Within TPSS, cubic Ba$_{2}$O$_{6}$TaTi [Fm$\bar{3}$m] (remark: doubtful: it includes the strain energy of another functional's geometry) is found to have an E$_{f}$ of -3.13 eV per atom. wurtzite InAs [P63mc] was studied in PET-MAD-S 1.6 (machine-learned potential), where its G$_{H}$ equals 26.85 GPa, its E$_{VRH}$ equals 69.51 GPa, its total energy per atom referenced to the zinc-blende (B3) structure equals 4.02 meV per atom, its ν$_{H}$ equals 0.294, its empirical-model Hv equals 4.055 GPa and its polycrystalline longitudinal elastic wave velocity v$_{l}$ equals 4.076 km/s. Experiment gives InAs (F-43m) a shear modulus of 30.5 GPa (isotropic average), a Young's modulus of 74 GPa, a Poisson's ratio of 0.28 (polycrystal) and a longitudinal speed of sound of 4.35 km/s. Experiment gives InAs (sphalerite, F-43m) a Vickers hardness of 3.3 GPa.